First-principles data

YLu3Sb2Te2 (Cm) by optB88-vdW => average DOS within approximately ±0.4 eV of the Fermi level 0.405 states/eV per atom
W3TiC4 (P-6m2) by WC (remark: doubtful: it includes the strain energy of another functional's geometry) => heat of formation -0.24 eV atom⁻¹
InSbTe2Se (P21/m) by SCAN+rVV10 => heat of formation -0.14 eV atom⁻¹
Ti3Ir2CoAl3 (P-62m) by DFT (PBEsol) => elastic modulus C13 134.6 GPa, elastic modulus C33 226.4 GPa, elastic modulus C44 91.48 GPa, highest spin moment of any atom 0.321 Bohr magnetons, VRH Poisson's ratio 0.317, longitudinal wave velocity of the polycrystalline aggregate 5.771 km/s